Calculated properties

- V₂O₂(CN₂) (P3̄m1, No. 164): DFT-r2SCAN mean Bader effective charge Q_B of V 1.90 e, mean Bader effective charge Q_B of C 1.79 e, mean Bader effective charge Q_B of O -1.19 e, mean Bader effective charge Q_B of N -1.60 e
- SrMg₂FeH₈ (P3̄m1, No. 164): DFT-r2SCAN mean Bader effective charge Q_B of Sr 1.55 e, mean Bader effective charge Q_B of Mg 1.68 e, mean Bader effective charge Q_B of Fe 0.11 e, mean Bader effective charge Q_B of H -0.63 e